First-principles data

## Ge3C (P3m1, no. 156)
DFT-PBEsol results
remark: doubtful
DOS near EF (about ±0.4 eV): 0.180 states/eV per atom

## osmium cadmium silicide Os4Cd3Si3 (C2/m, no. 12), point defect Cd_Os^{0} (next to 5 Cd, 4 Os and 4 Si), periodic cell with 30 atoms
DFT-r2SCAN results
DOS near EF (about ±0.4 eV): 0.465 states/eV per atom

## rhenium molybdenum oxide ReMoO6 (P4mm, no. 99)
DFT-r2SCAN results
DOS near EF (about ±0.4 eV): 0.173 states/eV per atom

## PtSeTe (P3m1), Fe substituting for Pt, 1 in 9
DFT (LDA) results
remark: doubtful
DOS near EF (about ±0.4 eV): 0.424 states/eV per atom

## TaNb2N3 (P-6m2), Sb substituting for Nb, 1 in 8
RPBE results
DOS near EF (about ±0.4 eV): 0.147 states/eV per atom

## L12 VPt3, point defect Ti_V, dopant: Ti, 12.5%
AM05 results
DOS near EF (about ±0.4 eV): 0.996 states/eV per atom
spin polarization ratio near the Fermi energy: 64.92 %
total magnetization of the cell: 9.003 μ_B
largest single-site spin moment (m_max): 1.392 μ_B

## IrAg (P-6m2)
revPBE results
DOS near EF (about ±0.4 eV): 1.035 states/eV per atom

## ScHf2Nb intermetallic (Pmm2, no. 25)
DFT-PBEsol results
DOS near EF (about ±0.4 eV): 1.033 states/eV per atom

## RuB2-type OsB2, point defect C_B, dopant: C, 6.25%
DFT-r2SCAN results
DOS near EF (about ±0.4 eV): 0.232 states/eV per atom

## iron cobalt nickel boride Fe2CoNiB4 (Pm, no. 6), point defect Fe_Ni^{0}, periodic cell with 32 atoms
DFT-PBE results
DOS near EF (about ±0.4 eV): 0.622 states/eV per atom
spin polarization ratio near the Fermi energy: -43.96 %
total magnetization of the cell: 7.386 μ_B
largest single-site spin moment (m_max): 1.138 μ_B

## TaMoSSe3 (P3m1, no. 156), point defect P_S, 1 in every 4 substituted
r²SCAN+D3(BJ) results
DOS near EF (about ±0.4 eV): 0.344 states/eV per atom

## tantalum niobium carbide Ta2NbC3 (P-3m1, no. 164), point defect V_C^{0} (next to 6 Ta), periodic cell with 24 atoms
DFT-PBEsol results
DOS near EF (about ±0.4 eV): 0.366 states/eV per atom

## Pt3CuAl4 intermetallic (R3, no. 146), point defect In_Al (next to 1 Cu and 6 Pt), 1 in every 16 substituted
DFT-PBEsol results
DOS near EF (about ±0.4 eV): 0.215 states/eV per atom

## ordered Hf0.5Zr0.5N (P-3m1, no. 164), point defect Ta_Hf (site 1 of 2), dopant: Ta, 16.7%
rSCAN results
DOS near EF (about ±0.4 eV): 0.320 states/eV per atom

## TaWS3Te (P3m1, no. 156), point defect Cl_S (site 3 of 3), dopant: Cl, 16.7%
r²SCAN+rVV10 results
remark: doubtful
DOS near EF (about ±0.4 eV): 0.206 states/eV per atom

## hexagonal MnNiGe
PW91 results
DOS near EF (about ±0.4 eV): 0.677 states/eV per atom
spin polarization ratio near the Fermi energy: -17.03 %
largest single-site spin moment (m_max): 2.868 μ_B